First-principles data

With HSE06 on r2SCAN geometries, we obtain for amorphous Nb₂O₅ with one added Ni atom (charge +2, mean over cells) (remark: not checked against measurements; a learned potential made the glass) a barrier for 10 Å migration out of its deepest site of 1.24 eV.